At the DD-PBE0 on HSE06 geometries level, B_Al-Mg_Al in wurtzite AlN (charge +1, spin 1, about Cs symmetry, nucleus: Al with 4 N at 1.87 to 1.91 Å, 6.03 Å from the atom with the most spin) shows a ²⁷Al quadrupolar coupling constant of 5.71 MHz and a net spin within the atom's Voronoi cell of 0.000 electrons.